{"compound": "Ti6Fe7", "space_group": "R-3", "method": "DFT (r2SCAN)", "remark": "the magnetic order is undecided", "maximum on-site magnetic moment [μ_B]": 3.08, "magnetization [T]": 0.18, "abs(P(EF)) [%]": 17, "ferromagnetic stabilization energy relative to the lowest competing magnetic order [meV per magnetic atom]": 6}
{"compound": "SrCdInSbO₆(0001)", "space_group": "R3", "method": "DFT (r2SCAN)", "surface energy per unit area [J/m2]": 0.74}
{"compound": "Tm₂AsS", "space_group": "R-3m", "method": "DFT (r2SCAN)", "formation energy [eV per atom]": -2.04}
{"compound": "LiAgTe₆", "space_group": "P1", "method": "r2SCAN+rVV10", "calculated density [g/cm³]": 6.19, "formation energy with respect to competing phases [meV atom⁻¹]": 61, "cohesive energy Ec [eV per atom]": 2.65}
{"compound": "Nb₂B₂C", "space_group": "R-3m", "method": "linear response in PBEsol", "EPC constant λ": 0.73}
{"compound": "hexagonal DyMnO₃", "space_group": "P6₃cm", "method": "r2SCAN+U", "calculated density [g/cm³]": 7.10, "formation energy with respect to competing phases [meV atom⁻¹]": -34}
{"compound": "Be₁₀O₇N₂", "space_group": "R3m", "method": "DFT (r2SCAN)", "modulus of rigidity [GPa]": 172, "modulus of elasticity [GPa]": 409}
{"compound": "Tl2In4GeSe8", "space_group": "P21", "method": "DFT (r2SCAN)", "computed minimum direct energy gap [eV]": 1.86}
{"compound": "TaVO4", "space_group": "I41md", "method": "Boltzmann equation in r2SCAN+U", "remark": "without scattering by spins", "lattice thermal conductivity anisotropy κ_max/κ_min at 300 K (r2SCAN+U, BTE)": 1.05, "lattice thermal conductivity along the least conductive direction at 300 K (BTE, r2SCAN+U) [W/(m K)]": 10.98, "κl,avg (300 K, phonon BTE, r2SCAN+U) [W/(m K)]": 11.34}
{"compound": "BeAl₃As₃Te", "space_group": "Pmn2₁", "method": "HSEsol", "computed energy gap [eV]": 2.22}
{"compound": "MgCrRhO₄", "space_group": "Imma", "system": "temperature: 300", "method": "Boltzmann equation in PET-OMat, on a structure that the potential relaxed and DFT didn't", "direction-averaged lattice thermal conductivity at 300 K from the phonon BTE with a machine-learning interatomic potential [W/(m K)]": 48.74, "largest eigenvalue of the κl tensor at 300 K (MLIP + BTE) [W/(m K)]": 55.79, "smallest principal value of the MLIP-based BTE lattice thermal conductivity tensor at 300 K [W/(m K)]": 45.15, "anisotropy factor κ_lat(max)/κ_lat(min) at T = 300 K from the BTE with MLIP force constants": 1.24, "MLIP-BTE average κ_lat at 300 K with no isotope scattering [W/(m K)]": 49.27, "average phonon linewidth as a percentage of frequency at 300 K from a BTE calculation with a machine learning potential (MLP) [%]": 0.49}
{"compound": "Al10As4S9", "space_group": "R3", "method": "r2SCAN+rVV10", "volume per atom [Å³ per atom]": 22.3}
{"compound": "CuTeBrCl₄", "space_group": "C2", "method": "r2SCAN+U+rVV10", "formation energy [eV per atom]": -0.62}
{"compound": "TaRu₇", "space_group": "P-6m2", "method": "Ziman's formula (on r2SCAN's electron-phonon coupling, with PBEsol's spin-orbit correction)", "r2SCAN phonon-limited temperature coefficient of resistivity α at 300 K with any correction for spin-orbit coupling [% per K]": 0.371}
{"compound": "SrFe₂O₄", "space_group": "P2₁", "method": "DFT (r2SCAN)", "mean linear thermal expansion coefficient at 300 K within the full quasi-harmonic approximation (r2SCAN) [ppm/K]": 11.0, "proportion of the positive part of the thermal expansion coefficient α at 300 K cancelled by phonons with Grüneisen parameter γ < 0, from the r2SCAN functional [%]": 0.00}
{"compound": "Na₂Fe₄CrV₅O₁₆", "space_group": "C222₁", "method": "r2SCAN+U", "K0 [GPa]": 185}
{"compound": "PtS₂", "space_group": "P-3m1", "method": "vdW-DF-cx", "magnetic moment [μ_B/atom]": 0.00}
{"compound": "NaHf₂BO₂", "space_group": "P-3m1", "method": "DFT (r2SCAN)", "volume per atom [Å³ per atom]": 12.8}
{"compound": "BaGeSi", "space_group": "I4₁md", "system": "spin-orbit: if heavy", "method": "isotropic Eliashberg theory in r2SCAN", "superconducting transition temperature from isotropic Eliashberg theory [K]": 1.9}
{"compound": "Ba₁₃O₁₂", "space_group": "Immm", "method": "optB86b-vdW", "calculated density [g/cm³]": 5.95, "formation energy with respect to competing phases [meV atom⁻¹]": 18, "density of states at the Fermi level [per eV per atom]": 0.18}
{"compound": "BaNi₂Co₂O₈", "space_group": "Cmcm", "system": "temperature: 300", "method": "Boltzmann equation in PET-MAD, on a structure that the potential relaxed and DFT didn't", "wave-like tunneling fraction of κL at 300 K from the Boltzmann transport equation with a machine learning potential [%]": 3.79, "MLIP-BTE ratio of four-phonon to total scattering for heat-conducting modes at T = 300 K [%]": 3.9, "MFP below which phonons contribute 50% of κ_lat at 300 K (ML potential, BTE) [nm]": 27.8, "lattice thermal conductivity κa at 300 K (Boltzmann transport, ML potential) [W/(m K)]": 30.71, "lattice thermal conductivity along the b axis at 300 K from the Boltzmann transport equation with a machine-learning potential [W/(m K)]": 27.65, "κL along c at 300 K (MLIP-BTE) [W/(m K)]": 4.79}
{"compound": "TiSiC₂(10-15)", "space_group": "P3m1", "method": "DFT (r2SCAN)", "remark": "may be polar", "surface energy per unit area [J/m2]": 2.28}
{"compound": "PbSnGe₂Te₄", "space_group": "R3m", "system": "temperature: 900, bands: hse06, carriers: electrons, doping: 19", "method": "r2SCAN's bands fitted to HSE06's (with spin-orbit coupling)", "band gap used in the calculation (HSE06 with spin-orbit coupling) [eV]": 0.51}
{"compound": "CsNa2Sn3Sb3", "space_group": "P3m1", "method": "r2SCAN+rVV10", "K0 [GPa]": 26}
{"compound": "Ba2PbBiO6", "space_group": "C2/m", "system": "(112) surface", "method": "DFT (r2SCAN)", "surface energy per unit area [J/m2]": 0.75}
{"compound": "SrFe₃NiP₁₂", "space_group": "R-3", "method": "DFT (r2SCAN)", "magnetic moment [μ_B/atom]": 0.00}
{"compound": "VMoO5", "space_group": "P4/n", "method": "DFT (r2SCAN)", "K0 [GPa]": 30}
{"compound": "Ti₂TaWC₄", "space_group": "R-3m", "method": "DFT (r2SCAN)", "formation energy [eV per atom]": -0.69}
{"compound": "Mg2AsI3Br4", "space_group": "P-3", "system": "(10-13) surface", "method": "DFT (r2SCAN)", "surface energy per unit area [J/m2]": 0.09}
{"compound": "CrZr₆I₁₂", "space_group": "R-3", "system": "temperature: 900, bands: hse06, carriers: holes, doping: 19", "method": "phonons at Γ and the response to a field (r2SCAN)", "static dielectric constant used in AMSET": 8.5, "effective polar phonon energy [meV]": 20}
{"compound": "WMo₂Re", "space_group": "Fm-3m", "method": "DFT (r2SCAN)", "calculated density [g/cm³]": 15.06, "formation energy with respect to competing phases [meV atom⁻¹]": 53, "cohesive energy Ec [eV per atom]": 6.65, "density of states at the Fermi level [per eV per atom]": 0.84}
{"compound": "calcite-type AlBO3", "space_group": "R-3c", "method": "DD-RSH-CAM", "computed energy gap [eV]": 10.30}